MoI₄(g) + (10/3) SiH₃N(CH₃)₂(g) ⟶ MoSi₂(s) + (4/3) SiI₃N(CH₃)₂(g) + 2 CH₃NCH₂(g) + 6 H₂(g) | CCSD(T) with measured sublimation enthalpies and rev-vdW-DF2's formation energy of the solid | reaction enthalpy at 298 K -2.22 eV
the reaction Mo((CH3)3CN)2(N(CH3)2)2(g) + 8 O3(g) → Mo(s) + 12 CO2(g) + 15 H2(g) + 2 N2(g) | ωB97M-V with measured sublimation enthalpies (remark: this method missed its lab check) | reaction enthalpy at 298 K -61.99 eV
reaction Ni(CH2CHCH2)Cp(g) + 3/2 (CH3)3CNH2(g) → Ni(s) + 25/6 CH3CHCH2(g) + 3/2 HCN(g) | CCSD(T) with measured sublimation enthalpies | reaction enthalpy at 298 K 2.69 eV